{"compound": "chalcopyrite lithium indium disulfide", "space_group": "I-42d, #122", "experiment": "LiInS2 (Pna21): band gap = 3.54 eV (single crystal)", "method": "AM05", "calculated bandgap [eV]": 2.24}
{"compound": "SrPtCuZn", "space_group": "R3m", "system": "+2.4% uniaxial strain along [1-100]", "method": "r2SCAN", "calculated bandgap [eV]": 0.00}
{"compound": "NbNi5", "space_group": "F-43m", "method": "OFR2", "calculated bandgap [eV]": 0.00}
{"compound": "CuBr3", "space_group": "R-3m, #166", "method": "HSE06", "calculated bandgap [eV]": 0.89}